Computed values

Crystal & Space group & Theory & Optical transmission window width above the lowest-energy plasmon [eV] & Width of the photon-energy range with indefinite permittivity [eV] & C* & CIELAB lightness & a* (redness/greenness) & b* (yellowness/blueness) \\
\hline
Zr$_{4}$Hf$_{8}$MgLi$_{3}$N$_{16}$ & P4/mmm, No. 123 & DFT-r2SCAN & 0.41 & 0.36 & 35 & 47 & 32 & -12 \\
NaAs & Immm, No. 71 & DFT-r2SCAN & 0.11 & 3.43 & 3 & 75 & 1 & 3 \\